Formula & Symmetry & Case & Functional & Calculated band gap Eg [eV] \\
\hline
VCoSi & Amm2 & +1.5% biaxial strain in the (001) plane & PBEsol & 0.00 \\